When monoclinic Ti2O2F3 (Cc) is calculated with r2SCAN+U and HSE06 (remark: signs depend on the cell's orientation), the piezoelectric constant d31 is -2.8 pC/N, the piezoelectric constant d32 is 0.3 pC/N, the piezoelectric constant d33 is 0.8 pC/N and the piezoelectric constant d35 is 11.0 pC/N.
We ran r2SCAN+rVV10 and r2SCAN on Ag2CdSiTeSe3 (Cm) (remark: signs depend on the cell's orientation) and found that its piezoelectric constant d11 is -0.4 pC/N, its piezoelectric constant d12 is 2.1 pC/N, its piezoelectric constant d13 is -1.0 pC/N, its piezoelectric constant d15 is 14.1 pC/N, its piezoelectric constant d24 is -12.1 pC/N and its piezoelectric constant d26 is -0.9 pC/N.
We ran r2SCAN on tetragonal K3V(O2)4 (potassium tetraperoxovanadate) (I-42m) (remark: signs depend on the cell's orientation) and found that its piezoelectric constant d14 is -7.4 pC/N and its piezoelectric constant d36 is -30.1 pC/N.
When tetragonal Ca4Al6O12(SO4) (C4A3$) (I-4) is calculated with r2SCAN (remark: signs depend on the cell's orientation), the piezoelectric constant d14 is 7.2 pC/N, the piezoelectric constant d15 is -0.3 pC/N, the piezoelectric constant d31 is -1.0 pC/N and the piezoelectric constant d36 is 8.8 pC/N.
We ran r2SCAN+rVV10 and r2SCAN on kesterite Ag2ZnSnTe4 (remark: signs depend on the cell's orientation) and found that its piezoelectric constant d14 is -4.9 pC/N, its piezoelectric constant d15 is -0.1 pC/N, its piezoelectric constant d31 is -0.6 pC/N and its piezoelectric constant d36 is -1.5 pC/N.
We ran r2SCAN on tetragonal Hf2NiRuSb2 (I-42d) (remark: signs depend on the cell's orientation) and found that its piezoelectric constant d14 is 3.5 pC/N and its piezoelectric constant d36 is 3.7 pC/N.
When cubic Na3BiO3 (I-43m) is calculated with r2SCAN (remark: signs depend on the cell's orientation), the piezoelectric constant d14 is -0.6 pC/N.
When triclinic La2Si2O7 (lanthanum disilicate) (P1) is calculated with r2SCAN (remark: signs depend on the cell's orientation), the piezoelectric constant d11 is 0.3 pC/N, the piezoelectric constant d12 is -0.8 pC/N, the piezoelectric constant d13 is 1.2 pC/N, the piezoelectric constant d14 is -1.4 pC/N, the piezoelectric constant d15 is 2.3 pC/N and the piezoelectric constant d16 is 0.0 pC/N.
When Ba3Fe2TeO9 (P63mc) is calculated with r2SCAN+U and HSE06 (remark: signs depend on the cell's orientation), the piezoelectric constant d15 is -10.3 pC/N, the piezoelectric constant d31 is -0.9 pC/N and the piezoelectric constant d33 is -1.4 pC/N.
We ran r2SCAN+rVV10 and r2SCAN on tetragonal Ca4P2Te (I-42d) (remark: signs depend on the cell's orientation) and found that its piezoelectric constant d14 is 11.7 pC/N and its piezoelectric constant d36 is 13.0 pC/N.
We ran r2SCAN on cubic Cu6SnWSe8 (F-43m) (remark: signs depend on the cell's orientation) and found that its piezoelectric constant d14 is -1.0 pC/N.
When monoclinic MnTiVSe4 (Cm) is calculated with r2SCAN+U and PBEsol+U (remark: signs depend on the cell's orientation), the piezoelectric constant d11 is -7.5 pC/N, the piezoelectric constant d12 is 1.4 pC/N, the piezoelectric constant d13 is 2.6 pC/N, the piezoelectric constant d15 is 5.9 pC/N, the piezoelectric constant d24 is -8.8 pC/N and the piezoelectric constant d26 is -13.0 pC/N.